DFT results

GaAlSb2 [P-4m2] was studied in PET-OMat-S (machine-learned potential), where its shear modulus (Hill average) equals 29.55 GPa, its Young's modulus (Hill average) equals 73.59 GPa, its elastic constant C11 equals 92.33 GPa, its elastic constant C12 equals 17.96 GPa, its elastic constant C13 equals 34.25 GPa and its elastic constant C33 equals 75.39 GPa.